Calculated properties

| Crystal | Functional | Remark | Log10 of the rate constant in cm³ molecule⁻¹ s⁻¹ (100 °C, high-pressure limit) | Log10 of the rate constant in cm³ molecule⁻¹ s⁻¹ (200 °C, high-pressure limit) | Log10 of the rate constant in cm³ molecule⁻¹ s⁻¹ (300 °C, high-pressure limit) | Log10 of the rate constant in cm³ molecule⁻¹ s⁻¹ (400 °C, high-pressure limit) |
|---|---|---|---|---|---|---|
| the gas-phase ligand exchange SiH2I2 + Al(N(CH3)2)3 → SiH2IN(CH3)2 + Al(N(CH3)2)2I | transition-state theory with Eckart tunneling on PBE0-D3(BJ)//ωB97X-D3(BJ) | not checked against measurements; overstated, as the saddle lies below the reactants | -14.6 | -14.9 | -15.0 | -15.1 |